DFT (r2SCAN) predicts that Ti$_4$Ta$_2$NbMo$_2$ in P-1 has a 24 component of the elastic stiffness tensor in Voigt notation of 7.9 GPa, a 25 component of the elastic stiffness tensor in Voigt notation of -8.0 GPa, a 26 component of the elastic stiffness tensor in Voigt notation of -3.4 GPa, a 34 component of the elastic stiffness tensor in Voigt notation of -6.3 GPa, a 35 component of the elastic stiffness tensor in Voigt notation of 5.6 GPa and a 36 component of the elastic stiffness tensor in Voigt notation of -10.5 GPa. DFT (r2SCAN) gives SrAg$_2$MgF$_6$ in P2$_1$/c a B$_0$ of 74 GPa. DFT (r2SCAN) gives Pd2TeO6 in P42/mnm a B$_0$ of 202 GPa. DFT (r2SCAN) gives the 193Ir Mössbauer spectrum of Mg$_{12}$IrIn$_6$ in R-3 a δ$_{IS}$ (Ir, rel. to Ir metal) of -0.62 mm/s.